DFT results

Q: What does r2SCAN on HSE06 geometries give for La on Al's site next to La on Al's site in alpha-Al2O3 (R-3c) (charge -1, spin 1/2, about C1 symmetry, nucleus: Al with 6 O at 1.81 to 1.99 Å, 3.86 Å from the atom with the most spin) (remark: the isotropic part lacks core polarization)?
A: The isotropic ²⁷Al HFCC is 55.9 MHz and the axial part b of the aluminum-27 hyperfine interaction (A∥ = A_iso + 2b) is 1.50 MHz.

Q: What does DD-PBE0 on HSE06 geometries give for Li_Al–Sc_Al in aluminum nitride (AlN) (charge 0, spin 1, about Cs symmetry, nucleus: Al with 4 N at 1.87 to 1.88 Å, 1.88 Å from the atom with the most spin, mean of 2 alike) (remark: the isotropic part lacks core polarization)?
A: The isotropic ²⁷Al HFCC is -13.5 MHz and the axial part b of the aluminum-27 hyperfine interaction (A∥ = A_iso + 2b) is 0.46 MHz.